[rev-vdW-DF2] reaction Ru(dmbd)(CO)2* → Ru(dmbd)(CO)* + CO* on Ru(10-11), dmbd: 2,3-dimethylbutadiene (remark: this method missed its lab check): activation barrier from the adsorbed reactant = 0.28 eV
[r2SCAN] Ti42C17N41 in the amorphous state, non-spin-polarized, neighbour cutoff = sum of covalent radii + 0.45 Å (remark: a learned potential made the glass): mean number of C neighbours of C = 1.03, mean number of N neighbours of C = 0.35, mean number of Ti neighbours of C = 3.98, mean number of C neighbours of N = 0.14, mean number of Ti neighbours of N = 4.38, mean number of C neighbours of Ti = 1.59
[r2SCAN+rVV10] Ce-substituted Pca2₁ HfO2, 6.25% of cation sites, (111)-oriented film, ε = +3% (biaxial), one Hf30Ce2O64 special quasirandom structure, monodomain, x1 along the long cell axis, x3 along P referenced to fluorite (remark: not checked against measurements; functionals disagree widely): piezoelectric constant e33 = -1.89 C/m²
[r2SCAN] amorphous oxide with a metal composition of In:Ga:Zn = 1:4:1, O atom (bonded to 2 Ga and 1 Zn; 2.92 Å from the defect) at an O vacancy (charge 0; the missing O was bonded to 1 In and 2 Ga; nearest metals Ga at 1.3 Å, Ga at 1.7 Å, In at 2.5 Å, Ga at 3.1 Å and Ga at 3.4 Å) (remark: such values missed their lab check; a learned potential made the glass; the sign means little, as η is near 1): quadrupole coupling C_Q of ¹⁷O = 4.52 MHz, field-gradient asymmetry η = 0.99
[r2SCAN] Co substituting for Ru at the Σ3 (111)[1-10] symmetric tilt grain boundary in CsCl-type RuAl, one solute atom per 0.62 nm² (remark: not checked against measurements; the fracture surfaces are metastable): Rice-Wang change in the work of separation per solute atom (negative if embrittling) (solute at its most stable site on either fracture surface) = -0.79 eV, change in the work of separation per area (solute at its most stable site on either fracture surface) = -0.21 J/m², free-surface segregation energy from a substitutional site in bulk RuAl (negative if bound) (solute at its most stable site on either fracture surface) = -0.94 eV
[LAK on r2SCAN geometries] amorphous oxide with a metal composition of In:Ga:Zn = 3:1:2, O atom (neighbours Ga at 1.87 Å (which has 4 O), Zn at 1.98 Å (4 O), Zn at 1.99 Å (4 O), In at 2.54 Å (4 O); 3.35 Å from the defect) at an O vacancy (charge 0; the missing O was bonded to 2 In and 1 Ga; nearest metals Ga at 1.5 Å, In at 1.8 Å, In at 2.5 Å, Ga at 3.4 Å and Zn at 3.5 Å) (remark: such values missed their lab check; a learned potential made the glass; the sign means little, as η is near 1): quadrupole coupling C_Q of ¹⁷O = -2.44 MHz, field-gradient asymmetry η = 0.97
[HSE06 on r2SCAN geometries] amorphous oxide with a metal composition of In:Ga:Zn = 2:3:1, Ga atom (neighbours O at 1.82, 1.86, 1.86 and 1.86 Å; nearest metal In at 3.04 Å; 4.83 Å from the defect) at an O vacancy (charge +1; the missing O was bonded to 1 In, 2 Ga and 1 Zn; nearest metals Ga at 1.8 Å, Ga at 2.3 Å, In at 2.3 Å, Zn at 2.8 Å and Ga at 3.4 Å) (remark: a learned potential made the glass; this form is never the stable one in HSE06): net s spin on the atom (in its PAW sphere) = 0.002 electrons, net p spin on the atom (in its PAW sphere) = 0.003 electrons, net d spin on the atom (in its PAW sphere) = 0.001 electrons
[ωB97M-V//ωB97X-D3(BJ)] gaseous TaF2⁻, triplet, anion of: tantalum difluoride (remark: the singlet is spin-contaminated, so the true gap is probably about twice this; a ground state's spin is unsure): electronic energy of the singlet relative to the triplet = 0.32 eV
[HSE06 + one-dimensional multiphonon theory] diamond (C), Cu substitutional, total magnetic moment 2 μB for q = +1 and 3 μB for q = 0 (remark: the spin is unsure; from an extrapolated curve; other routes probably dominate; such values missed their lab check badly, and real capture can be far faster): direct multiphonon capture cross-section at 300 K (hole capture at charge 0) = 6.2e-20 cm², direct multiphonon capture cross-section at 150 K (hole capture at charge 0) = 1.6e-20 cm², direct multiphonon capture cross-section at 450 K (hole capture at charge 0) = 2.9e-19 cm², direct multiphonon capture coefficient at 300 K (hole capture at charge 0) = 9.2e-13 cm³/s, activation energy of the capture cross-section near 300 K (hole capture at charge 0) = 0.08 eV
[detailed balance with unit sticking on RPBE//rev-vdW-DF2] SiCl2(ads) on Mo3Si(110) with Si termination (remark: the same calculation in rev-vdW-DF2 missed its lab check on binding energies): log10 of the desorption rate constant in s⁻¹ (200 °C) = 0.5, log10 of the desorption rate constant in s⁻¹ (300 °C) = 3.4, log10 of the desorption rate constant in s⁻¹ (400 °C) = 5.3
[HSE06 on r2SCAN+rVV10 geometries] polar orthorhombic (Pca21) HfO2 with Ce on 12.5% of the cation sites, stress-free, one quasi-random Hf28Ce4O64 cell, uniform polarization reversal with oxygen crossing the cation planes, through Pbcm (remark: not checked against measurements): switching barrier = 191.3 meV per formula unit
[RPBE//rev-vdW-DF2] adsorbed CH3N(C)CH2CNC on Ni(111) (remark: the same calculation in rev-vdW-DF2 missed its lab check): formation energy (against CH4(g), NH3(g) and H2(g)) = 9.21 eV
[harmonic transition-state theory on r2SCAN+rVV10//rev-vdW-DF2] cyclo[CH(SiCl3)CHCHCHCH]* ⟶ cyclo[CH(SiCl2)CHCHCHCH]* + Cl* on TaSi2(10-12) with Si termination (remark: the same calculation in rev-vdW-DF2 missed its lab check on barriers): log10 of the forward rate constant in s⁻¹ (200 °C) = -3.0, log10 of the forward rate constant in s⁻¹ (300 °C) = -0.2, log10 of the forward rate constant in s⁻¹ (400 °C) = 1.8, log10 of the backward rate constant in s⁻¹ (300 °C, per site at unit coverages) = -8.0, log10 of the reaction probability per collision from the gas (300 °C) = -6.9
[PBEsol ΔSCF on r2SCAN+rVV10 geometries] bare Rh(111) slab, surface Rh atom (bonded to H and 9 Rh; 0.1 Å above the adsorbate-free surface's top heavy atom) beside intact adsorbed SiMe4, surface coverage 1.01 nm⁻² (remark: its lab check passed, but had no case like this): core-level Rh 3d5/2 binding energy (from the Fermi level, calibrated to one measured line) = 306.85 eV, core-level Rh 3d5/2 binding-energy shift (relative to the substrate's own line) = -0.37 eV
[ωB97X-D3(BJ)] gaseous W(CO)5(PH3)⁻, doublet, anion of: pentacarbonyl(phosphine)tungsten (remark: the ion is at best metastable): shortest W-C distance (center to ligand) = 1.982 Å, longest W-C distance (center to ligand) = 2.046 Å, W-P distance = 2.608 Å, smallest C-W-C angle = 90 degrees, largest C-W-C angle = 178 degrees, smallest C-W-P angle = 88 degrees
[DD-PBE0 on HSE06 geometries] alpha-quartz SiO2 [P3221], Fe on Si's site, charge -2, spin 2, about C2 symmetry, nucleus: Si with 4 O at 1.55 to 1.65 Å, 3.14 Å from the atom with the most spin, mean of 2 alike: net spin on the atom (in its Voronoi cell) = 0.006 electrons